First-principles data

formula, case, functional, result
"neodymium-doped HfO2 in the polar Pca2_1 phase, Nd on 6.25% of cation sites with compensating V_O on 1.56% of O sites", "(111)-oriented film at +2% biaxial strain, single Hf30Nd2O63 special quasirandom structure", r²SCAN+rVV10, mean Bader charge of Nd 2.21 e; mean Bader charge of Hf 2.73 e; mean Bader charge of O -1.37 e
"neodymium-doped ZrO2 in the polar Pca2_1 phase, Nd on 6.25% of cation sites with compensating V_O on 1.56% of O sites", "(001)-oriented film at +2% biaxial strain, single Zr30Nd2O63 special quasirandom structure", r²SCAN+rVV10, mean Bader charge of Nd 2.21 e; mean Bader charge of Zr 2.69 e; mean Bader charge of O -1.35 e